DFT results

a-InGaZnO4 (low density, 4.75 g/cc), Ga atom (neighbours O at 1.85, 1.90, 2.03 and 2.18 Å; H at 1.55 Å; nearest metal In at 2.87 Å; 1.55 Å from the defect) at interstitial H (charge -1; as H on metal; nearest metals Ga at 1.6 Å, In at 2.6 Å, Zn at 2.7 Å, In at 3.4 Å and Ga at 3.6 Å)
functional: r²SCAN
remark: such values missed their lab check; a learned potential made the glass; usually not the lowest form at this charge
⁷¹Ga QCC (C_Q): -35.4 MHz
electric field gradient asymmetry parameter: 0.23